{"compound": "amorphous InGaZnO_x (In/Ga/Zn molar ratio 5/1/6)", "system": "H atom (of a hydroxyl; nearest O at 0.978 and 2.03 Å; its O has Zn at 2.03 Å (which has 4 O), Ga at 2.08 Å (5 O), In at 2.51 Å (5 O)) at interstitial H (charge -1; as a hydroxyl; nearest metals Zn at 2.4 Å, Ga at 2.5 Å, Zn at 2.6 Å, In at 2.8 Å and In at 3.0 Å)", "method": "r2SCAN", "remark": "such values missed their lab check, which had only other elements; a learned potential made the glass; it may ionize in a larger cell; metals trap two of the electrons, and in HSE06 such forms are almost never as stable as charge +1", "²H NMR quadrupolar coupling parameter C_Q [MHz]": 0.259, "quadrupole asymmetry parameter η": 0.03}
{"compound": "amorphous form of InGaZnO4", "system": "H atom (neighbours Ga at 1.59 Å (which has 3 O), Ga at 1.82 Å (4 O); nearest O at 2.44 and 2.50 Å; H at 2.21 Å) at an O vacancy holding two H (charge 0; as two H on metals; the missing O was bonded to 1 In and 2 Ga; nearest metals Ga at 2.0 Å, Ga at 2.0 Å, In at 2.4 Å, Zn at 2.9 Å and Zn at 3.0 Å)", "method": "HSE06 on r²SCAN geometries", "remark": "such values missed their lab check, which had only other elements; a learned potential made the glass", "²H NMR quadrupolar coupling parameter C_Q [MHz]": 0.093, "quadrupole asymmetry parameter η": 0.11}
{"compound": "amorphous InGaZnO_x (In/Ga/Zn molar ratio 3/1/2)", "system": "H atom (of a hydroxyl; nearest O at 0.966 and 2.52 Å; its O has In at 2.21 Å (which has 5 O), In at 2.26 Å (6 O), In at 2.37 Å (6 O)) at interstitial H (charge +1; as a hydroxyl; nearest metals Ga at 2.7 Å, In at 2.8 Å, In at 2.8 Å, In at 2.8 Å and Zn at 2.9 Å)", "method": "r2SCAN", "remark": "such values missed their lab check, which had only other elements; a learned potential made the glass; includes a lasting rearrangement of the glass", "²H NMR quadrupolar coupling parameter C_Q [MHz]": 0.305, "quadrupole asymmetry parameter η": 0.01}
{"compound": "amorphous In-Zn oxide (In:Zn = 1:2)", "system": "H atom (neighbours Zn at 1.69 Å (which has 3 O), In at 2.05 Å (5 O); nearest O at 2.74 and 2.84 Å) at an O vacancy holding one H (charge +1; as H on metal; the missing O was bonded to 3 In and 1 Zn; nearest metals Zn at 2.1 Å, In at 2.1 Å, In at 2.6 Å, In at 3.1 Å and In at 3.2 Å)", "method": "LAK on r²SCAN geometries", "remark": "such values missed their lab check, which had only other elements; a learned potential made the glass", "²H NMR quadrupolar coupling parameter C_Q [MHz]": 0.056, "quadrupole asymmetry parameter η": 0.01}
{"compound": "amorphous InGaZnO_x (In/Ga/Zn molar ratio 2/1/1)", "system": "H atom (of a hydroxyl; nearest O at 0.969 and 2.32 Å; its O has Zn at 2.03 Å (which has 4 O), In at 2.21 Å (5 O), In at 2.38 Å (7 O)) at an O vacancy holding two H (charge +2; as one H on metal and a hydroxyl; the missing O was bonded to 3 In and 1 Zn; nearest metals Zn at 1.8 Å, In at 2.1 Å, In at 2.4 Å, In at 2.4 Å and Ga at 3.8 Å)", "method": "HSE06 on r²SCAN geometries", "remark": "such values missed their lab check, which had only other elements; a learned potential made the glass", "²H NMR quadrupolar coupling parameter C_Q [MHz]": 0.292, "quadrupole asymmetry parameter η": 0.03}
{"compound": "amorphous InGaZnO_x (In/Ga/Zn molar ratio 1/3/2)", "system": "H atom (of a hydroxyl; nearest O at 0.970 and 2.72 Å; its O has Ga at 1.89 Å (which has 4 O), Zn at 2.10 Å (4 O)) at interstitial H (charge +1; as a hydroxyl; nearest metals Ga at 2.3 Å, Zn at 2.4 Å, Ga at 3.3 Å, Zn at 3.3 Å and Zn at 3.4 Å)", "method": "HSE06 on r²SCAN geometries", "remark": "such values missed their lab check, which had only other elements; a learned potential made the glass", "²H NMR quadrupolar coupling parameter C_Q [MHz]": 0.292, "quadrupole asymmetry parameter η": 0.09}
{"compound": "amorphous InGaZnO_x (In/Ga/Zn molar ratio 4/1/1)", "system": "H atom (neighbours In at 1.80 Å (which has 4 O), In at 2.29 Å (5 O); nearest O at 2.64 and 2.67 Å) at an O vacancy holding two H (charge +2; as one H on metal and a hydroxyl; the missing O was bonded to 2 In, 1 Ga and 1 Zn; nearest metals In at 1.6 Å, Ga at 2.4 Å, In at 2.5 Å, Zn at 2.8 Å and In at 3.7 Å)", "method": "LAK on r²SCAN geometries", "remark": "such values missed their lab check, which had only other elements; a learned potential made the glass", "²H NMR quadrupolar coupling parameter C_Q [MHz]": 0.052, "quadrupole asymmetry parameter η": 0.19}
{"compound": "non-crystalline In-Zn oxide of metal composition In:Zn = 1:1", "system": "H atom (neighbours Zn at 1.59 Å (which has 3 O), Zn at 1.78 Å (3 O); nearest O at 2.58 and 2.63 Å) at an O vacancy holding one H (charge -1; as H on metal; the missing O was bonded to 2 In and 1 Zn; nearest metals In at 1.6 Å, In at 1.8 Å, Zn at 2.3 Å, In at 3.2 Å and In at 3.3 Å)", "method": "HSE06 on r²SCAN geometries", "remark": "such values missed their lab check, which had only other elements; a learned potential made the glass; the structure isn't a minimum in HSE06; it may ionize in a larger cell; metals trap two of the electrons, and in HSE06 such forms are almost never as stable as charge +1", "²H NMR quadrupolar coupling parameter C_Q [MHz]": 0.055, "quadrupole asymmetry parameter η": 0.61}